BF₂/Rh(211) adsorption system by rev-vdW-DF2 → shortest B–Rh bond length between adsorbate and surface 2.20 angstrom, intramolecular F–B bond length of the adsorbed species 1.36 angstrom